Crystal & Symmetry & Case & Theory & Remark & ΔEf [eV per atom] \\
\hline
BiLuYO2 & Cmmm, #65 & (1,1) superlattice & HSE06 & doubtful: it includes the strain energy of another functional's geometry & -2.84 \\
SnAuBa & Pnma, #62 & - & mBEEF & doubtful: it includes the strain energy of another functional's geometry & -0.82 \\
AgRhW2 & P4/mmm, #123 & - & PET-MAD-S 1.6 (machine-learned potential) & - & 0.46 \\
Ni4CuAu & P-3m1 & 1 + 1 superlattice & OFR2 & doubtful: it includes the strain energy of another functional's geometry & 0.16 \\
GaAl2WTi2 & C2/m, #12 & - & PET-OMat-S (machine-learned potential) & - & -0.24 \\
Cu2NiCoLa2Si4 & P4mm, #99 & (1,1) superlattice & OFR2 & doubtful: it includes the strain energy of another functional's geometry & -0.67 \\
WNi3 & P4/mmm & - & RPA@r²SCAN & - & 0.09 \\
Sn4S2Se5Te & P3m1, #156 & - & GGA-PBEsol & doubtful: it includes the strain energy of another functional's geometry & -0.33 \\
BaAg2SbAs & I4mm & 3 + 3 superlattice & GGA-PBEsol & - & -0.50 \\
Pb2Pd2SeS & Pc, #7 & (2,2) superlattice & MS2 & doubtful: it includes the strain energy of another functional's geometry & -0.35 \\
SnAlTi6 & P-3m1, #164 & (2,2) superlattice & GGA-PBEsol & - & -0.32 \\
Sn4CuNi & P4/mmm, #123 & - & GGA-PBEsol & - & -0.12 \\
ZnMgSrBaN & Pmmm, #47 & (3,3) superlattice & r²SCAN & - & -0.34 \\
Mo6Nb4TiTa & Cmmm, #65 & (1,1) superlattice & WC & doubtful: it includes the strain energy of another functional's geometry & -0.13 \\
TiNbC & P-3m1 & 4 + 4 superlattice & PBEsol+D3(BJ)-ATM & - & -0.59 \\
GaCoFeMn & I-4m2, #119 & (3,3) superlattice & PET-OMat-S (machine-learned potential) & - & -0.14 \\
ScCoB2 & Amm2 & - & rVV10 & doubtful: it includes the strain energy of another functional's geometry & -0.27 \\
RhSr2 & Fm-3m, #225 & - & rSCAN & doubtful: it includes the strain energy of another functional's geometry & -0.10 \\
Cu2SrBaGe4 & Amm2, #38 & (1,1) superlattice & PET-MAD-S 1.6 (machine-learned potential) & - & -0.46 \\
GaAlPt2Mg2 & P-3m1, #164 & (2,2) superlattice & PET-OMat-S (machine-learned potential) & - & -0.74 \\
RhIrW2 & Pmma, #51 & (2,2) superlattice & AM05 & - & -0.25 \\
Mo2NbZrGe2 & Pmn2_1, #31 & - & PET-MAD-S 1.6 (machine-learned potential) & - & -0.50 \\
SrCaMgGa7 & Pmm2 & 1 + 1 superlattice & GGA-PBEsol & - & -0.40 \\
AlY3Mg2 & P-3m1, #164 & - & GGA-PBEsol & - & -0.23 \\